First-principles data

amorphous tantalum silicon zirconium oxide (Ta₀.₅₄Si₀.₂₅Zr₀.₂₁O₂.₂₇) by r2SCAN+rVV10 (remark: a learned potential made the glass; this method failed its lab check; its conductivities tend to be low) → thermal conductivity at 300 K from Allen-Feldman theory 0.672 W/(m·K), thermal diffusivity α at 300 K 0.317 mm²/s
a-Se-Sb-Ag-Ge (20 at.% Sb, 15 at.% Ag and 15 at.% Ge, balance Se) by r2SCAN+rVV10 (remark: a learned potential made the glass; this method failed its lab check; its conductivities tend to be low) → thermal conductivity at 300 K from Allen-Feldman theory 0.182 W/(m·K), thermal diffusivity α at 300 K 0.122 mm²/s
amorphous aluminum boron silicon calcium oxide (Al₀.₆₂B₀.₂Si₀.₁₁Ca₀.₀₇O₁.₅₂) by r2SCAN+rVV10 (remark: a learned potential made the glass; this method failed its lab check; its conductivities tend to be low) → thermal conductivity at 300 K from Allen-Feldman theory 1.11 W/(m·K), thermal diffusivity α at 300 K 0.493 mm²/s
a-Te-Ge-Se-Ag (26 at.% Ge, 24 at.% Se and 7 at.% Ag, balance Te) by r2SCAN+rVV10 (remark: a learned potential made the glass; this method failed its lab check; its conductivities tend to be low) → thermal conductivity at 300 K from Allen-Feldman theory 0.146 W/(m·K), thermal diffusivity α at 300 K 0.112 mm²/s